Formula; Space group; System; Theory; Remark; Result
CrRuIrGa; R3m; +2% uniaxial strain along [1-100], other dimensions held; DFT (PBEsol); -; net magnetization 0.00 Bohr magnetons per atom
Ca3Ga2O6; I4/mmm; +2% uniaxial strain along [100]; HSE06 hybrid DFT; -; calculated energy gap 3.27 eV
FeCo3; I4/mmm, no. 139; -; DFT (PBEsol); -; "density of electronic states g(E) within roughly 0.2 eV on either side of the Fermi level 1.086 states/eV per atom; average electron speed at the Fermi level 3.049 10⁵ m/s; electron spin polarization in an energy window around EF -56.12 %; G_Hill 99.72 GPa; isotropic Young's modulus in the Voigt–Reuss–Hill (VRH) scheme 261.4 GPa; elastic modulus C11 300.9 GPa"
RuPd2NiSi4; Pm, no. 6; -; r2SCAN+rVV10; doubtful: it includes the strain energy of another functional's geometry; E_form -0.55 eV/atom